Calculated properties

RbSbO3 in #201 was studied in r2SCAN, where its shear elastic modulus equals 55 GPa and its E equals 138 GPa.